DFT results

According to HISS, a (10-10) slab of manganese cobalt germanide MnCoGe (space group P6<sub>3</sub>/mmc) (film thickness 10.4 Å) (remark: doubtful: it includes the strain energy of another functional's geometry) has a surface energy of 1.3 J/m2.
According to SevenNet-0 (machine-learned potential), the silver lanthanum gallium oxide Ag<sub>3</sub>LaGa<sub>2</sub>O<sub>6</sub> (space group C2/m) (remark: doubtful: the cell and its end members may not have kept one structure) has an energy of mixing from AgGaO2 and AgLaO2 in the R-3m structure of 85.46 meV/atom.